Calculated properties

monoclinic PbSn5Te6 in C2/m, #12
functional: MS-B86bl
remark: doubtful: the gap is so narrow that the bands may be crossed or inverted
theoretical minimum direct energy gap: 0.053 eV